With HSE, we obtain for Pb6Te3SeBr4 (space group P1) (remark: doubtful: it includes the strain energy of another functional's geometry) a ΔE_mix vs. C2/m Pb3Te2Br2 and C2/m Pb3Se2Br2 of 4.000 meV/atom.